Calculated properties

W3Zn2O8 [P2_13] by Boltzmann equation in r2SCAN+U → off-diagonal share of the phonon thermal conductivity at room temperature in an r2SCAN+U BTE calculation 4.55 %, ratio of maximum to minimum directional lattice thermal conductivity at room temperature from the Boltzmann transport equation with r2SCAN+U 1.00, smallest principal value of the lattice thermal conductivity tensor at room temperature from the Boltzmann transport equation with r²SCAN+U 7.31 W m⁻¹ K⁻¹, average frequency-normalised phonon broadening at room temperature from r2SCAN+U Boltzmann transport calculations 1.14 %, average lattice thermal conductivity at room temperature (r2SCAN+U) 7.30 W m⁻¹ K⁻¹
ScCaB3O7 [P2_1] by r2SCAN, of the electrons alone, at long wavelengths → double refraction 0.039, RI 1.862
BeMg3S4 [I-42m] by r²SCAN → ΔE_f -1.50 eV/atom
PtCu4 [I4/m] by G₀W₀@r2SCAN → inelastic lifetime τ of 2 eV electrons in the G0W0 approximation 12.1 fs, electron IMFP at 2 eV (G0W0) 13.8 nm, electron IMFP at 5 eV (G0W0) 2.3 nm, G0W0 quasiparticle lifetime of holes 2 eV below the Fermi level 7.6 fs, G0W0 hole inelastic mean free path at 2 eV 1.2 nm
Sr3GeO5 [P4/ncc] by r²SCAN → shear modulus G 43 GPa, modulus of elasticity in tension 101 GPa
Ba3BO4F [I4/mcm], (112) surface by r²SCAN → surface energy σ 0.47 J m-2
Ni2Ta3Ge [Fd-3m] by r²SCAN → volumetric mass density 13.82 g/cm3, formation energy with respect to competing phases 101 meV atom⁻¹, cohesive energy per atom 6.46 eV/atom, N(E_F) 0.71 per eV per atom
Sn14Ga2Dy [F-43m] by r²SCAN → electrical resistivity due to phonon scattering at room temperature in the direction of highest conductivity, calculated with r²SCAN 87.36 micro-ohm cm, r2SCAN electrical resistivity anisotropy ratio (max/min) 1.00, phonon-limited resistivity at 77 K from the Ziman formula (r2SCAN) 18.68 micro-ohm cm, temperature coefficient of the phonon-limited resistivity at room temperature in r2SCAN 0.343 % per K, Drude relaxation time at room temperature (r2SCAN) 10.1 fs, r2SCAN plasma frequency 2.36 eV